Q: What does r2SCAN meta-GGA give for the (001) facet of ordered Mg0.75Zn0.25O (space group P4/mmm, no. 123) (MgO termination above MgO and MgO, from the bulk band edges)?
A: The ionization potential is 4.5 eV.